First-principles data

We ran HSE06 on a silicon–hydrogen defect pair (Si_In–H_i) in InP and found that its binding energy (positive if they attract) (Fermi level at the valence band's top) is -0.16 eV, its binding energy (positive if they attract) (Fermi level at mid-gap) is -0.16 eV, its binding energy (positive if they attract) (Fermi level at the conduction band's bottom) is 0.95 eV and its binding energy (positive if they attract) (between neutral defects) is 1.00 eV.
When the (110) monoclinic La2Ba9S12 surface (C2/m, No. 12) (outermost layer S, subsurface Ba, S, Ba, S and Ba, from the bulk band edges) is calculated with HSE06, the ionization potential is 5.20 eV.
When the (001) tetragonal BiGaPd2Zr2 surface (I-42d, No. 122) (outermost layer 2 Pd, subsurface Zr, from the bulk band edges) is calculated with HSE06, the electron affinity is 3.66 eV.
When the hydrogen interstitial (H_i) in monoclinic AuAsOS (P2_1, No. 4) is calculated with r²SCAN with HSE06 band edges, the unpaired electrons (charge +1) is 0.00, the unpaired electrons (charge 0) is 1 and the unpaired electrons (charge -1) is 0.00.
When a random solid solution of MoxTa1−xSe2 (x = 0.25) (P6_3/mmc, No. 194) is calculated with r²SCAN+rVV10, the volume is 21.9 Å³/atom.
We ran r2SCAN on the (100) orthorhombic InAu3Ca3 surface (Pnma, No. 62) (outermost layer Ca, subsurface In) and found that its work function is 2.81 eV.
We ran DD-RSH-CAM on niobium at the tellurium position (Nb_Te) in rhombohedral TeSe2 (R-3m, No. 166) and found that its transition level above valence band (+1/0) is 0.34 eV and its transition level below conduction band (+1/0) is 0.00 eV.
When the (100) tetragonal SnRb2Te5 surface (I4/mcm, No. 140) (outermost layer 2 Te, subsurface Rb2SnTe, from the bulk band edges) is calculated with HSE06, the electron affinity is 4.02 eV.
When an oxygen vacancy defect (Vac_O) in tetragonal TlLi5O4 (P4_2/nmc, No. 137) (8g site at (0.25, 0.64, 0.02)) is calculated with HSE06 (remark: further charges may be stable), the transition level above valence band (+2/+1) is 1.35 eV, the transition level below conduction band (+2/+1) is 1.95 eV, the transition level above valence band (+1/0) is 1.61 eV and the transition level below conduction band (+1/0) is 1.69 eV.
We ran r2SCAN on the (101) tetragonal Ga3MgSr surface (I-4m2, No. 119) (outermost layer a half layer of Sr, subsurface Mg and, on the other side, outermost layer a half layer of Sr, subsurface Ga) and found that its mean surface energy is 0.94 J/m² and its mean tensile surface stress averaged over directions is 1.0 N/m.
We ran r2SCAN on the (20-1) monoclinic Al2Cu2TeS3 surface (C2, No. 5) (outermost layer Cu, subsurface S, from the bulk band edges) and found that its electron affinity is 3.69 eV.
When a selenium vacancy defect (Vac_Se) in tetragonal AlInAg2Se4 (I-4, No. 82) (at the defect's most favorable μ limit) is calculated with r²SCAN+rVV10 with HSE06 band edges, the formation energy with Fermi level at valence band top (charge +2) is 1.05 eV, the formation energy with Fermi level at valence band top (charge 0) is 1.85 eV, the formation energy with Fermi level at valence band top (charge -1) is 3.35 eV and the formation energy with Fermi level at valence band top (charge -2) is 5.24 eV.
When tetragonal Nb5BaO8 (P4/m, No. 83) is calculated with r2SCAN, the volume is 12.9 Å³/atom.
We ran r2SCAN on a random solid solution of Co21Ga0.5Ti1.5B6 (Fm-3m, No. 225) and found that its mean nearest neighbour distances (Co–Ga) is 2.38 Å and its mean nearest neighbour distances (Co–Ti) is 2.39 Å.
When a gallium vacancy defect (Vac_Ga) in monoclinic Al3GaN4 (Cm, No. 8) is calculated with r²SCAN with HSE06 band edges, the transition level above valence band (0/-1) is 2.04 eV, the transition level below conduction band (0/-1) is 2.85 eV, the transition level above valence band (-2/-3) is 3.22 eV and the transition level below conduction band (-2/-3) is 1.67 eV.
We ran r²SCAN with HSE06 band edges on the cobalt interstitial (Co_i) in anatase TiO2 (I4_1/amd, No. 141) (remark: further charges may be stable) and found that its transition level above valence band (+4/+3) is 0.79 eV, its transition level below conduction band (+4/+3) is 2.84 eV, its transition level above valence band (+3/+2) is 2.11 eV, its transition level below conduction band (+3/+2) is 1.53 eV, its transition level above valence band (+2/+1) is 3.01 eV and its transition level below conduction band (+2/+1) is 0.63 eV.